missing germanium atom near the interface of pseudomorphic Si₀.₅Ge₀.₅ on Si(001), 7.7 Å within the Si₀.₅Ge₀.₅ at interface 1, 3×Ge + 1×Si bonds at the site, E_F = VBM(Si₀.₅Ge₀.₅), referenced to Ge by HSE06 (remark: one site in one model; not checked against measurements) -> formation energy (charge +1) 3.34 eV
adsorption system BHOC(CH₃)(CHC(CH₃)(O)) on iridium (100) by RPBE//rev-vdW-DF2 (remark: the same calculation in rev-vdW-DF2 missed its lab check) -> formation energy (against BH3(g), H2O(g), CH4(g) and H2(g)) 4.28 eV
CHNHC on Co/Si-terminated CoSi₂(110) by RPBE//rev-vdW-DF2 (remark: the same calculation in rev-vdW-DF2 missed its lab check) -> formation energy (against CH4(g), NH3(g) and H2(g)) 4.07 eV
substitutional chlorine impurity (Cl_O) in an amorphous oxide of Ga and Zn in the atomic ratio 2:1, site mean, E_F set to the CBM, μ values = ½E(Cl₂) and ½E(O₂) by r2SCAN (remark: a learned potential made the glass; not checked against measurements) -> formation energy (charge +1) 2.17 eV
SiH2Cl adsorbed on Ni/Si-terminated NiSi(111) precovered with 8.6 CO per nm², 1.16 nm² cell by r²SCAN+rVV10//rev-vdW-DF2 (remark: the same calculation in rev-vdW-DF2 missed its lab check on clean surfaces; the layer rearranges into a higher form than its reference, and a lower one may exist) -> formation energy (against SiH4(g), HCl(g) and H2(g)) -1.06 eV, change in adsorption energy from the clean surface (positive if weaker) 0.82 eV
O(ads) on Ru(101̄5) precovered by 1,3-cyclohexadiene at 1.2 molecules per nm², 1.69 nm² cell, chd: 1,3-cyclohexadiene by rev-vdW-DF2 (remark: this method missed its lab check on clean surfaces) -> formation energy (against H2O(g) and H2(g)) -0.84 eV
Mo(CH3NCH2)(N(CH3)2) adsorbed on Mo/Si-terminated tetragonal MoSi2(110) by optB88-vdW//rev-vdW-DF2 (remark: the same calculation in rev-vdW-DF2 missed its lab check) -> formation energy (against Mo(s), CH4(g), NH3(g) and H2(g)) 2.57 eV
SiH₃SiH₂SiH₂ adsorbed on the N(CH₃)₂-precovered Si-terminated NbSi₂(101̄2) surface (3.9 N(CH₃)₂/nm²), simulation cell of 1.53 nm² in the surface plane by r²SCAN+rVV10//rev-vdW-DF2 (remark: the same calculation in rev-vdW-DF2 missed its lab check on clean surfaces; the layer rearranges into a higher form than its reference, and a lower one may exist; an adsorbate has partly split; an adsorbed state may be short-lived) -> formation energy (against SiH4(g) and H2(g)) -0.53 eV, change in adsorption energy from the clean surface (positive if weaker) 1.23 eV
O vacancy in the interfacial region between an amorphous Al₂O₃ film and the ZnO(112̄0) substrate, within amorphous Al₂O₃ at 4.2 Å from interface 2, bonded neighbors of site: 3 Al, E_F − E_V(ZnO) = 0, vs. molecular O₂ by HSE06 (remark: one site in one model; not checked against measurements) -> formation energy (charge +1) 4.04 eV, formation energy (charge 0) 6.65 eV
V_O near the SiO₂/Al₀.₂₅Ga₀.₇₅N interface on the polar faces of Al₀.₂₅Ga₀.₇₅N, depth 4.7 Å in a-SiO₂ from interface 2 with the N face (0001̄) of Al₀.₂₅Ga₀.₇₅N, site with 2 Si neighbours, E_F = E_V(Al₀.₂₅Ga₀.₇₅N), referenced to isolated O₂ molecules by HISS (remark: one site in one model; its rebonding leaves an atom further out short of a bond; not checked against measurements) -> formation energy (charge +2) 1.84 eV, formation energy (charge +1) 4.57 eV
interstitial O atom in the vicinity of the a-SiO₂/a-InGaZnO₄ interface, 6.2 Å into the amorphous SiO2 from interface 2, bonded to 1 O + 1 Si at charge 0, Fermi level at the VBM of amorphous InGaZnO4, against O2 molecules by r2SCAN (remark: one site in one model; not checked against measurements) -> formation energy (charge 0) 1.58 eV
atomic H adsorbed on Si-terminated NiSi2(111) precovered with 5.2 CH3 per nm², 1.15 nm² cell by optB88-vdW//rev-vdW-DF2 (remark: the same calculation in rev-vdW-DF2 missed its lab check on clean surfaces) -> formation energy (against H2(g)) -0.27 eV, change in adsorption energy from the clean surface (positive if weaker) 0.03 eV
SiH₂I on the Si-precovered (14.5 atoms nm⁻²), Si-terminated tetragonal WSi₂(112) surface, simulation cell of 1.24 nm² in the surface plane by optB88-vdW//rev-vdW-DF2 (remark: the same calculation in rev-vdW-DF2 missed its lab check on clean surfaces; an adsorbed state may be short-lived; the search may have missed a lower arrangement of the layer) -> formation energy (against SiH4(g), HI(g) and H2(g)) -1.86 eV
RuO on Al/Ru-terminated RuAl(110) by rev-vdW-DF2 (remark: this method missed its lab check; some starts fell apart, so it may be short-lived) -> formation energy (against Ru(s), H2O(g) and H2(g)) 1.30 eV
HCOO/Rh(111) with 1.9 acac nm⁻² preadsorbed, 1.57 nm² cell, acac: acetylacetonate by r²SCAN+rVV10//rev-vdW-DF2 (remark: the same calculation in rev-vdW-DF2 missed its lab check on clean surfaces; the slab's lower magnetic state isn't used) -> formation energy (against H2O(g), CH4(g) and H2(g)) 1.06 eV
Ti interstitial near the SiO₂/Si(001) interface (model 2), 1.0 Å into the Si from interface 1, bonded to 3 O + 1 Si at charge +2, bonded to 3 O + 1 Si at charge -1, Fermi level at the VBM of Si, against hcp Ti by r2SCAN (remark: one site in one model; not checked against measurements) -> formation energy (charge +1) -0.49 eV, formation energy (charge 0) -0.05 eV, formation energy (charge -1) 0.70 eV
interstitial O near the interface of SiO2 on the polar faces of 4H-SiC (model 3), 0.3 Å into the 4H-SiC from interface 1, the Si face, (0001), of 4H-SiC against SiO2, bonded to 2 Si at charge 0, bonded to 2 Si at charge -2, Fermi level at the VBM of 4H-SiC, against O2 molecules by r2SCAN (remark: one site in one model; its depth differs with its charge; not checked against measurements) -> formation energy (charge -1) 2.17 eV, formation energy (charge -2) 2.97 eV
O_i in a-InGaZnO₄, at a site where it rests at charge 0 as a peroxide ion, with O bonded to Ga at 1.86 Å, Ga at 2.25 Å, and O bonded to Zn at 1.92 Å, Fermi level at the conduction band minimum, against ½O2 by DD-PBE0 (remark: a learned potential made the glass; not checked against measurements, and a related check on crystals missed; one site in one model) -> formation energy (charge -2) -2.39 eV
Zr(C₂H₅)Br₃ adsorbed on Al-terminated D023-ZrAl₃(110) by optB88-vdW//rev-vdW-DF2 (remark: the same calculation in rev-vdW-DF2 missed its lab check) -> formation energy (against Zr(s), HBr(g), CH4(g) and H2(g)) -5.47 eV
atomic O adsorbed on Ru/Si-terminated CsCl-type RuSi(110) precovered with 6.2 CO per nm², simulation cell of 0.97 nm² in the surface plane by optB88-vdW//rev-vdW-DF2 (remark: the same calculation in rev-vdW-DF2 missed its lab check on clean surfaces) -> formation energy (against H2O(g) and H2(g)) -0.49 eV, change in adsorption energy from the clean surface (positive if weaker) -0.16 eV
HCO/Mo₃Si(110) (Si-terminated, Si precoverage 17.7 nm⁻²), simulation cell of 1.35 nm² in the surface plane by r²SCAN+rVV10//rev-vdW-DF2 (remark: the same calculation in rev-vdW-DF2 missed its lab check on clean surfaces; the surface itself rearranges; the search may have missed a lower arrangement of the layer) -> formation energy (against CH4(g), H2O(g) and H2(g)) 1.32 eV, change in adsorption energy from the clean surface (positive if weaker) -0.48 eV
interstitial oxygen near the HfSiO₄/Si(001) heterointerface, 0.5 Å into the Si from interface 2, the lower (001) face of Si against HfSiO4, bonded to 3 Si at charge +2, bonded to 2 Si at charge -2, Fermi level at the VBM of Si, against O2 molecules by HSE06 (remark: one site in one model; not converged with the cell's size; its depth differs with its charge; not checked against measurements) -> formation energy (charge +2) -1.63 eV, formation energy (charge +1) -1.40 eV
interstitial H near the interface of amorphous Al2O3 on bixbyite In2O3(001), 1.3 Å into the bixbyite In2O3 from interface 2, bonded to 1 O at charge +1, bonded to 1 In at charge -1, Fermi level at the VBM of bixbyite In2O3, against H2 molecules by r2SCAN (remark: one site in one model; not checked against measurements) -> formation energy (charge +1) -2.16 eV
CH₃CHI adsorbed on ethylbenzene-precovered Mo(110) (1.7 PhEt/nm²), 1.75 nm² cell, PhEt: ethylbenzene by RPBE//rev-vdW-DF2 (remark: the same calculation in rev-vdW-DF2 missed its lab check on clean surfaces; an adsorbed state may be short-lived; the search may have missed a lower arrangement of the layer) -> formation energy (against CH4(g), HI(g) and H2(g)) 3.89 eV